Simulation summary

r2SCAN predicts that Sn_{In}-C_{P} in InP (charge state 0, C_3v symmetry) has a bond length C-Sn (at the defect, 64-site cell, one k-point) of 2.199 Å and a net spin moment of 0 μB.